Calculations on CuIrZr4 in P4/mmm with r2SCAN meta-GGA yield a Zr–Ir nearest-neighbor distance of 2.84 Å and a Zr–Cu nearest-neighbor distance of 2.88 Å.